When an O atom (neighbours Zn at 1.96 Å (which has 4 O), Zn at 1.98 Å (4 O), In at 2.19 Å (6 O), In at 2.22 Å (4 O); 2.51 Å from the defect) at an O vacancy (charge 0; the missing O was bonded to 2 In and 1 Zn; nearest metals In at 1.6 Å, In at 1.7 Å, Zn at 2.2 Å, Ga at 3.2 Å and Zn at 3.3 Å) in low-density a-InGaZnO4 model with ρ = 5.24 g·cm⁻³ is calculated with r²SCAN with a full core hole (remark: such values missed their lab check; a learned potential made the glass), the shift in the O K-edge absorption threshold with respect to the same atom without the defect is -0.16 eV and the O K-edge absorption centroid shift relative to the same atom without the defect is -0.10 eV. When the reaction Ga* + 3 Hhfac(g) → Ga vacancy holding 3 H + Ga(hfac)3(g) at a top Ga atom (originally bonded to 3 O) on bare β-Ga2O3(010) (1.37 nm² cell) is calculated with ωB97M-V//r²SCAN+rVV10 (remark: r2SCAN+rVV10 missed its lab check on which materials etch; the surface is metastable, as it has a lower form), the overall reaction energy per removed atom is -4.29 eV. When the reaction AsH3 → AsH2* + H* on adsorbate-free Si(100) with p(2×2) dimer buckling (cell footprint 1.18 nm²) is calculated with HSE06-D3(BJ)//r²SCAN+rVV10 (remark: not checked against measurements), the reaction energy with the products still adsorbed, referenced to the separated reactants is -2.42 eV. We ran PBE0-D3(BJ)//ωB97X-D3(BJ) on electron-impact dissociative attachment of Sb(CF3)Cl2 gas forming Sb(CF3)Cl and Cl⁻ (remark: not checked against measurements) and found that its 0 K thermochemical threshold energy is -0.18 eV.